{"formula": "C3Si", "sg": "P-4m2", "xc": "LDA", "cell volume per atom [Å3/atom]": 8}
{"formula": "Al4CoNiRu2", "sg": "R-3m", "xc": "PBEsol", "a-axis lattice constant [Å]": 4.117, "length of lattice vector c [Å]": 20.15}
{"formula": "CoCs2F6Na", "sg": "R-3m", "xc": "PBE+U", "maximum local spin moment [μB]": 3.263}
{"formula": "ordered Hf0.5Zr0.5S2", "sg": "C2/m", "xc": "PBE+D3(BJ)", "E_form [eV per atom]": -1.7}
{"formula": "ordered Al0.125In0.125Ga0.75P0.5As0.5", "sg": "P1", "xc": "PBE+D3(BJ)", "electron effective mass [mₑ]": 0.07}
{"formula": "ordered Sc0.25In0.25Al0.5N", "sg": "P3m1", "case": "neutral scandium monovacancy, supercell of 32 atoms", "xc": "vdW-DF-C09", "total magnetization of the cell [μB]": 2.999, "maximum local spin moment [μB]": 0.756}
{"formula": "germanane (GeH)", "sg": "P-3m1", "case": "two-dimensional crystal, 2-layer-thick film", "xc": "MS2", "theoretical smallest direct gap [eV]": 1.655}
{"formula": "PtZnZr4", "sg": "C2/m", "xc": "LDA", "average DOS within approximately ±0.2 eV of the Fermi level [states/eV per atom]": 0.703}
{"formula": "Ga2AlSbAs2", "sg": "Imm2", "case": "(100) surface, 4.1 Å film", "xc": "RPBE", "CBM depth below vacuum [eV]": 3.5}
{"formula": "MoW2", "sg": "C2/m", "xc": "r²SCAN", "average DOS within approximately ±0.2 eV of the Fermi level [states/eV per atom]": 0.453}
{"formula": "ordered Al0.25Ga0.75N", "sg": "P3m1", "case": "substitutional oxygen on the nitrogen site (site 4 of 4), 1/16 substitution", "xc": "PBE", "remark": "doubtful: it includes the strain energy of another functional's geometry", "energy of substitution [eV]": -0.7}
{"formula": "Cu3Ni (1 1 1)", "sg": "Pm-3m", "case": "8.2 Å thin film", "xc": "WC", "remark": "doubtful: it includes the strain energy of another functional's geometry", "surface formation energy [J m-2]": 1.8}
{"formula": "ordered Ga0.25Al0.75P0.25Sb0.5As0.25", "sg": "Pm", "xc": "PBEsol", "hardness (Vickers, empirical estimate) [GPa]": 5.166, "longitudinal sound velocity vl (polycrystalline) [km/s]": 5.157, "polycrystalline shear wave velocity [km/s]": 2.876, "θD from elastic constants [K]": 325.6}
{"formula": "Pt", "case": "substitutional gold, 1/27 substitution", "xc": "PBE", "energy of substitution [eV]": 0.3}
{"formula": "AgCuIn2Se8Zn4", "sg": "Amm2", "xc": "PBE+D3", "E_form [eV per atom]": -0.6}
{"formula": "AlB2-type B2Ti", "sg": "P6/mmm", "case": "neutral titanium monovacancy, supercell of 24 atoms", "xc": "PBEsol", "average DOS within approximately ±0.4 eV of the Fermi level [states/eV per atom]": 0.197}